Calculated properties

[GGA-PBEsol] Ru self-diffusion along the Σ13 (31-40)[0001] symmetric tilt grain boundary in hcp Ru (remark: the same calculation in r2SCAN missed its lab check): migration barrier of the Ru vacancy (along [0001]) = 1.18 eV, migration barrier of the Ru vacancy (along [5-720]) = 1.34 eV, migration barrier of the Ru self-interstitial (along [0001]) = 0.53 eV